Calculated properties

Ti4NiPd (P4/mmm) / DFT (r2SCAN) / N(E) within ~0.2 eV of E<sub>F</sub> 0.662 states/eV per atom
Y3Ru2Ni (P4/mmm), +2% biaxial strain in the (110) plane / hybrid DFT (HSE06) (remark: without LO-TO splitting) / highest Γ-point phonon frequency 207 1/cm
Ti<sub>4</sub>MoNi (No. 123) / r2SCAN+rVV10 / N(E) within ~0.4 eV of E<sub>F</sub> 1.320 states/eV per atom
Ca<sub>2</sub>SnTe<sub>3</sub> (No. 164) / MACE-MPA-0 (machine-learned potential) / compression modulus 37 GPa
TaV<sub>2</sub>N<sub>3</sub> (No. 155) / PET-OMat-S (machine-learned potential) / lowest zone-centre optic mode frequency (negative when imaginary) 289.9 1/cm
CdIn<sub>4</sub>Sb<sub>4</sub>S (No. 160) / DFT (PBEsol) / E<sub>f</sub> -0.15 eV per atom
MnRuAs<sub>4</sub> (No. 10) / DFT (r2SCAN) (remark: doubtful) / E<sub>f</sub> -0.34 eV per atom
SnMo3S6Te2 (P3m1) / HSE06+D3(BJ) / E<sub>f</sub> -0.61 eV per atom
Mo3PtGeSi3 (P4mm) / PET-MAD-S 1.6 (machine-learned potential) (remark: without LO-TO splitting) / highest Γ-point phonon frequency 334 1/cm
BAl<sub>3</sub>Sb<sub>4</sub> (No. 115) / SCAN / conduction-band effective mass 0.13 m0
LaIr<sub>3</sub>Ge<sub>2</sub> (No. 191) / MS-PBEl / N(E) within ~0.2 eV of E<sub>F</sub> 0.330 states/eV per atom
Mg<sub>2</sub>Pd<sub>2</sub>Sn (No. 71) / PET-OMat-S (machine-learned potential) / cell volume per atom 19.2 Å³ per atom